Relaxed structures from a DFT study of these cases:
- an O vacancy with added H and NH2 near the interface of SiO2 on Si(001) (model 2)
- an O vacancy near the interface of SiO2 on Si(001) (model 2)

They can include metastable forms and reference structures, such as a clean host or a free molecule. Learned potentials proposed many of the starting structures, and made any amorphous part.

A periodic cell (H9NO83Si167, charge +1, net moment 1 μB), relaxed in HSE06:
260
Lattice="12.1738 0 0 0 12.1738 0 0.0833 -0.0539 29.9199" pbc="T T T"
H 12.09 8.164 0.079
Si 9.041 6.954 0.247
Si 7.026 10.749 0.565
Si 4.095 5.255 0.688
O 7.825 7.932 0.706
Si 0.93 0.408 0.829
O 8.585 5.578 0.958
Si 10.036 3.011 1.104
O 3.865 6.801 1.094
Si 11.136 7.758 1.122
H 3.521 1.235 1.163
Si 4.909 1.76 1.245
O 2.039 11.434 1.178
Si 12.166 4.105 1.251
Si 10.906 11.646 1.284
O 2.97 9.108 1.915
Si 7.296 8.854 1.97
Si 6.143 0.057 2.234
Si 1.115 2.342 2.304
Si 8.718 4.594 2.256
Si 4.73 3.764 2.384
Si 3.525 7.66 2.437
Si 9.907 1.155 2.495
Si 12.028 6.076 2.491
Si 10.98 9.661 2.491
Si 2.502 10.571 2.481
Si 5.569 8.021 3.529
Si 6.721 4.287 3.554
Si 9.013 9.209 3.64
Si 4.343 11.51 3.63
Si 7.915 0.679 3.652
Si 2.939 3.018 3.682
Si 1.773 6.69 3.718
Si 10.248 5.473 3.842
Si 0.619 10.236 3.846
Si 11.63 1.827 3.881
Si 6.109 6.145 4.908
Si 3.658 1.181 4.98
Si 7.288 2.496 5.005
Si 4.919 9.733 5.033
Si 8.471 11.017 5.031
Si 2.37 4.85 5.054
Si 9.613 7.37 5.055
Si 0.025 12.124 5.136
Si 10.952 3.67 5.165
Si 1.198 8.443 5.179
Si 4.265 5.502 6.309
Si 1.869 0.588 6.417
Si 5.461 1.854 6.356
Si 9.091 3.059 6.433
Si 7.831 6.73 6.414
Si 11.472 7.913 6.437
Si 3.076 9.116 6.405
Si 6.683 10.387 6.414
Si 10.31 11.57 6.409
Si 0.593 4.294 6.488
Si 6.071 0.04 7.742
Si 4.852 3.687 7.716
Si 3.65 7.296 7.741
Si 9.717 1.224 7.768
Si 1.223 2.423 7.769
Si 8.478 4.901 7.766
Si 12.113 6.116 7.814
Si 7.254 8.561 7.773
Si 10.903 9.758 7.778
Si 2.45 10.942 7.766
Si 7.897 0.618 9.11
Si 11.561 1.816 9.124
Si 3.031 3.076 9.111
Si 6.66 4.279 9.116
Si 1.798 6.753 9.113
Si 5.431 7.95 9.12
Si 9.079 9.157 9.13
Si 0.582 10.37 9.101
Si 4.255 11.6 9.104
Si 10.292 5.5 9.154
Si 2.397 4.918 10.449
Si 12.168 -0.008 10.506
Si 3.63 1.233 10.466
Si 7.261 2.425 10.458
Si 10.92 3.644 10.462
Si 6.066 6.133 10.452
Si 9.696 7.355 10.49
Si 1.175 8.577 10.488
Si 4.834 9.791 10.472
Si 8.503 10.988 10.493
Si 5.443 1.811 11.832
Si 9.091 3.006 11.799
Si 0.558 4.324 11.801
Si 4.239 5.523 11.784
Si 7.867 6.769 11.827
Si 2.987 9.245 11.827
Si 6.654 10.414 11.819
Si 1.83 0.617 11.862
Si 11.507 7.989 11.859
Si 10.346 11.541 11.876
Si 1.214 2.502 13.117
Si 4.849 3.675 13.116
Si 8.449 4.867 13.065
Si 3.622 7.389 13.072
Si 5.998 -0.007 13.248
Si 9.698 1.188 13.191
Si 12.053 6.135 13.168
Si 7.308 8.645 13.179
Si 10.95 9.761 13.342
Si 2.417 11.001 13.328
Si 11.57 1.889 14.44
Si 1.778 6.803 14.37
Si 5.43 8.034 14.421
Si 7.859 0.545 14.549
Si 3.047 3.081 14.47
Si 6.676 4.254 14.456
Si 10.169 5.505 14.492
Si 9.078 9.2 14.688
Si 0.6 10.433 14.755
Si 4.243 11.548 14.757
Si 6.134 6.197 15.636
Si 2.505 5.013 15.677
Si 7.387 2.449 15.8
Si 10.874 3.675 15.78
Si 9.095 7.127 15.829
Si 3.649 1.359 15.949
Si 12.139 0.241 15.99
Si 1.344 8.5 15.963
Si 4.924 9.63 16.11
Si 8.473 11.03 16.11
O 7.569 6.681 16.313
Si 0.429 4.917 16.737
Si 4.16 6.109 16.948
Si 11.899 7.144 16.904
Si 10.102 0.256 17.196
Si 5.569 2.026 17.159
Si 9.308 2.557 17.18
H 9.72 7.208 17.164
Si 1.766 1.057 17.337
Si 3.316 8.313 17.302
Si 6.787 10.059 17.551
O 5.408 3.44 17.946
H 2.133 -0.015 18.294
O 5.931 0.936 18.298
N 0.47 4.317 18.494
O 11.49 7.344 18.494
Si 4.411 4.523 18.591
O 9.058 3.241 18.672
O 10.806 9.874 18.652
Si 1.642 2.942 18.847
H 11.705 4.044 18.789
O 3.019 3.747 18.919
O 3.084 8.499 18.922
Si 5.974 11.682 19.041
H 0.733 5.076 19.127
Si 10.697 11.407 19.192
O 9.039 8.032 19.314
Si 10.608 8.421 19.33
Si 7.471 8.506 19.324
O 6.494 7.203 19.489
O 4.492 11.392 19.641
O 12.137 11.851 19.814
O 5.048 5.025 19.976
Si 9.177 3.04 20.279
O 6.977 11.798 20.301
O 1.181 2.666 20.36
O 9.592 11.459 20.378
Si 3.095 8.283 20.534
O 10.779 2.943 20.553
Si 5.612 6.402 20.602
H 7.283 9.297 20.559
O 8.51 1.669 20.752
O 11.24 8.488 20.8
O 2.331 -0.005 20.941
Si 8.335 0.088 21.018
O 4.32 7.313 20.986
O 1.654 7.716 21.013
Si 3.675 11.254 21.03
O 8.501 4.261 21.093
O 3.284 9.709 21.242
Si 0.743 12.03 21.23
Si 12.117 2.617 21.405
Si 0.183 7.749 21.703
O 6.554 5.919 21.831
O 11.86 6.204 21.781
O 12.229 1.122 21.991
O 0.569 10.761 22.172
Si 7.475 4.664 22.305
O 4.607 11.687 22.26
H 8.258 11.99 22.45
O 12.23 3.7 22.564
O 6.61 3.346 22.689
Si 12.035 5.224 23.052
O 0.131 8.483 23.153
Si 12.222 10.066 23.523
O 8.279 5.103 23.637
Si 4.641 -0.021 23.803
O 5.014 1.542 23.782
O 1.186 5.739 23.779
O 10.726 10.619 23.798
Si 6.172 2.612 24.073
O 10.812 5.369 24.069
O 3.178 11.88 24.432
Si 9.468 4.753 24.685
O 5.752 11.374 24.657
O 7.428 1.852 24.77
O 9.672 3.147 24.787
O 1.017 10.414 24.772
O 8.236 10.606 24.816
O 5.603 6.353 24.936
O 5.565 3.737 25.045
O 3.271 5.144 25.036
O 6.349 8.859 24.99
Si 9.765 11.041 25.036
O 9.728 0.492 25.193
Si 1.699 5.367 25.252
Si 8.911 1.874 25.436
Si 6.757 10.366 25.392
Si 4.792 5.068 25.487
Si 2.391 10.931 25.47
O 0.997 3.96 25.674
Si 6.048 7.573 25.898
O 3.312 9.677 25.899
O 9.211 5.417 26.134
O 1.337 6.599 26.237
O 10.347 10.155 26.248
O 2.899 2.398 26.642
O 7.367 7.186 26.741
Si 1.373 2.883 26.833
O 2.093 11.714 26.843
O 0.435 1.54 26.86
O 4.855 7.882 26.94
O 8.79 2.159 27.016
O 6.688 10.528 27.017
O 4.793 5.135 27.098
H 3.621 2.64 27.229
Si 8.278 5.993 27.325
Si 3.738 8.976 27.304
O 12.036 8.485 27.521
Si 1.11 7.417 27.621
Si 11.138 9.849 27.61
Si 0.895 0.203 27.688
O 7.328 4.774 27.829
O 12.002 11.187 27.901
O 2.438 8.283 27.963
O 5.418 2.904 28.111
O 1.131 3.673 28.203
Si 5.782 4.488 28.179
O 5.482 0.274 28.292
O 4.43 10.03 28.329
Si 5.834 10.855 28.384
O 9.293 0.133 28.53
Si 8.874 1.694 28.546
O 9.136 6.597 28.56
O 0.91 6.27 28.759
O 10.005 9.768 28.788
Si 5.852 1.653 29.06
O 1.291 0.708 29.177
O 7.447 1.789 29.287
Si 1.292 4.785 29.339
O 9.849 2.643 29.417
O 5.462 5.128 29.616
Si 9.396 11.076 29.612
O 2.857 4.73 29.801
